| Formula | Symmetry | Case | Functional | Result |
|---|---|---|---|---|
| Mo3Ni2 | C2/m | on the lattice of Fe3Ni2 | PBEsol+SOC | density of states N(E) averaged over approximately E_F ± 0.2 eV 0.400 states/eV per atom |
| ZrAgZn | P-6m2 | - | hybrid DFT (HSE06) | ΔH_f -0.1 eV/atom |
| CaOCl | C2/m | - | DFT (PBEsol) | ΔH_f -2.2 eV/atom |
| cubic perovskite CsHgF3 | Pm-3m | - | DFT (LDA) | CBM effective mass 0.32 mₑ |
| Sr₂MnO₂F₂ | I4/mmm | with the lattice vectors of Sr₂CuO₂F₂ | DFT (PBEsol) | density of states N(E) averaged over approximately E_F ± 0.2 eV 0.353 states/eV per atom; spin polarization near the Fermi level -70.13 %; highest spin magnetic moment among all atomic sites 2.883 μ_B |
| Ni₃CuSi₂ | P6/mmm | - | rSCAN | calculated band gap 0.0 eV |
| Ba₄Se₂BrCl₃ | Cm | - | DFT (r2SCAN) | ΔH_f -2.6 eV/atom |
| defect chalcopyrite zinc aluminum telluride | - | - | PBEsol+D3(BJ) | calculated band gap 1.7 eV |